Simulation summary

Crystal & Symmetry & Method & Remark & Energy of mixing ΔE_mix (reference states: InAlAsBi and InAlPBi, both in space group R3m) [meV per atom] \\
\hline
monoclinic In3Al3As2PBi3 & Cm & HSE06 & doubtful: it includes the strain energy of another functional's geometry & -0.063 \\